Q: What does r²SCAN give for interstitial F in the coincidence interface of NiSi<sub>2</sub>(111), terminated by Si, with TiN(111), terminated by N (most stable site, one solute atom per 0.88 nm², matched at 7:12 surface cells, rotated by 10.9°, TiN strained by -2.8% and -2.8%) (remark: an idealized interface, with no sites tried inside the TiN)?
A: The distance from the F solute to the nearest Si atom is 1.65 angstrom, the Bader charge on the F solute atom is -0.91 e and the F solute Voronoi volume is 14.4 Å^3.